First-principles data

| Compound | Symmetry | Case | Theory | Remark | Result |
|---|---|---|---|---|---|
| fluorosilicate glass (SiOF) with 7% F (modelled as Si36F8O68) | - | reaction Si-F + HF → Si-F + HF of one molecule with one Si-F bond, at one 1.58 Å bond picked for a low transition state, with the attacked Si bonded to F at 1.58, O at 1.60, O at 1.61 and O at 1.61 Å, and the leaving F to Si at 1.58 Å, the 1st of 2 such | r2SCAN+rVV10 | this method missed its lab check on reaction energies; the glass is a bond-switching model; an exchange, so it measures only a rearrangement of the glass | ΔGr (byproduct removed to the gas phase, T = 25 °C, pi = 1 bar for every gas) 0.00 eV; ΔGr (byproduct removed to the gas phase, T = 400 °C, pi = 1 bar for every gas) 0.00 eV; ΔGr (byproduct removed to the gas phase, T = 900 °C, pi = 1 bar for every gas) 0.00 eV |
| MoO₂(CH₃)I adsorbed on the Mo(321) surface | - | - | rev-vdW-DF2 | some starts fell apart, so it may be short-lived | total net Bader charge summed over the adsorbate atoms -2.10 e; adsorbate-induced work function change, one adsorbate per 1.11 nm² -0.06 eV; highest-frequency harmonic mode of the adsorbate 2995 1/cm |
| Co | Fm-3m | unsupported (110) film with a thickness of 0.73 nm, made, 6 atomic layers | DFT-PBEsol | - | relaxed interlayer distance between layers 1 and 2 from the top 1.054 angstrom; relaxed interlayer distance between layers 2 and 3 from the top 1.278 angstrom; relaxed interlayer distance between layers 3 and 4 from the top 1.213 angstrom |
| NiSi₂ | Fm-3m | copper replacing silicon | RPBE | not checked against measurements; the real crystal may never be dilute in its defects | formation energy above that of the most favorable Cu site, at the Ni-rich extreme where the formation energy of a native defect falls to zero 0.00 eV; formation energy above that of the most favorable Cu site, at the Si-rich extreme where the formation energy of a native defect falls to zero 0.54 eV; E_f − E_f,min for Cu sites at mid-range chemical potentials 0.00 eV |
| monoclinic HfO2(010) between W(110) electrodes with 5.6 more O per nm² | - | O atom (bonded to 1 Hf at 2.01 Å and 2 W at 2.02 to 2.09 Å; 2.6 Å from the defect's centre; 1.6 Å into the monoclinic HfO2(010) from the electrode's outer plane) at interstitial N (1.7 Å into the monoclinic HfO2(010) from the electrode's outer plane) in a stack | PBEsol ΔSCF on r2SCAN geometries | atoms' shifts narrowly missed their lab check; one small model of the interface; atoms move off their sites; the oxide's binding energies are probably too high | XPS binding energy of O 1s with respect to the Fermi level, calibrated to a single experimental line 530.48 eV |
| SiMe3(NMe2) adsorbed on bare wurtzite ZnO(10-10) | - | coverage 0.75 per nm², intact | RPBE-D3//r2SCAN+rVV10 | not checked against measurements | adsorption energy, negative when adsorption is favourable -1.64 eV |
| the reaction C2H2* → 2 CH* on Rh(111) precovered with 11.9 O per nm² | - | 1.01 nm² cell | optB88-vdW//rev-vdW-DF2 | the same calculation in rev-vdW-DF2 missed its lab check on clean surfaces' barriers; the layer rearranges into a higher form than its reference, and a lower one may exist | intrinsic activation energy of the surface step, from the adsorbed reactant 1.60 eV; reverse activation barrier from the separately adsorbed products 1.51 eV |
| the gas-phase reaction Ir(hfac)3 + H2O → Ir(OH)(hfac)2 + Hhfac | - | hfac: hexafluoroacetylacetonato | PBE0-D3(BJ) | not checked against measurements | reaction enthalpy at 298 K 185.6 kJ/mol; reaction entropy change at 298 K, 1 bar 79 J/(mol K) |
| HfO₄Zr | Pc | zirconium monovacancy, net spin 0 μB at charge 0 and 1 μB at charge -1 | DFT-r2SCAN | the same atoms are lower as another defect; a lower electronic state was found; one vibration describes it poorly; the host also self-traps holes; such barriers missed their lab check, and real ones can be far lower | classical barrier for hole capture at charge state -1 (configuration-coordinate diagram) 0.45 eV |
| Cu | Fm-3m | random distribution of interstitial hydrogen, 5.8 per 100 lattice sites | r2SCAN on PBEsol geometries | - | DOS at EF 0.27 states/(eV atom) |
| amorphous InGaZnO4 | - | Zn atom (bonded to 4 O at 1.90 to 2.19 Å), defect-free, quenched sample 2 | DFT-r2SCAN | such values missed their lab check; a learned potential made the glass | ⁶⁷Zn quadrupolar coupling constant C_Q -31.8 MHz; EFG asymmetry parameter η 0.63 |
| bare Cu(111) vs. methylated amorphous SiO₂ standing in for SiOCH, σ(Si-CH₃) = 2.8 nm⁻², σ(OH) = 1.4 nm⁻² | - | initial uptake of SiH2I2 after the inhibitor (dimethylamino)trimethylsilane (100 Pa; a full layer wherever it stays), precursor at 10 Pa | transition-state theory on r2SCAN+rVV10 (no better than guessing on published processes) | this method missed its lab check on sticking probabilities; first steps on ideal surfaces, not a film's selectivity; one patch of a glass that a learned potential made; the slab may have a lower form; this approach missed its lab check on selectivity; uptake on Cu(111) may be too high; uptake on SiOCH may be too low | log10 of the relative uptake rate on Cu(111) versus SiOCH at 250 °C 13.8; log10 of the relative uptake rate on Cu(111) versus SiOCH at 400 °C 11.8; log10 of the relative uptake rate on Cu(111) versus SiOCH at 550 °C 10.5 |
| Pt(111) bearing 3.7 terrace F per nm² | - | etch step *PtF3 + *F → PtF4(g) (the Pt is an adatom, and takes F from the terrace), 1.07 nm² cell | transition-state theory on RPBE//r2SCAN+rVV10 | not checked against measurements; its electronic state is in doubt; the products lie above the transition state | log10 of the rate constant of the barrier-crossing step at 25 °C, with k in s⁻¹ 2.5; log10 of the rate constant of the barrier-crossing step at 250 °C, with k in s⁻¹ 7.0; log10 of the rate constant of the barrier-crossing step at 600 °C, with k in s⁻¹ 9.4 |
| bare C54-TiSi2(001) | - | HfCl4 adsorbed on a full inhibitor layer of acetic acid (bound by AcOH → C2H3O2* + H*; 3.2 per nm²), less one molecule per cell,, 1.57 nm² cell | optB88-vdW//r2SCAN+rVV10 | not checked against measurements; the slab has a lower form | ΔE_ads for the molecularly adsorbed state (negative = stable) -2.36 eV |
| gas-phase reaction Ru(C4H6)(CO)3 → Ru(C4H6)(CO)2 + CO | - | C4H6: butadiene | a collision-limit estimate on ωB97M-V//PBE0-D3(BJ) | not checked against measurements | log10 of an upper bound on the high-pressure rate constant in s⁻¹ at 200 °C 0.9; log10 of an upper bound on the high-pressure rate constant in s⁻¹ at 300 °C 3.9; log10 of an upper bound on the high-pressure rate constant in s⁻¹ at 400 °C 6.1 |
| single N-for-O substitution in an amorphous oxide with cation composition In:Ga:Zn = 1:1:2 | - | at an O site originally bonded to Zn at 1.97 Å, Zn at 2.07 Å, In at 2.13 Å, In at 2.29 Å | HSE06 (relaxed in HSE06) | a learned potential made the glass; not checked against measurements, and a related check on crystals missed; one site in one model | effective Hubbard correlation energy U of the defect 0.10 eV |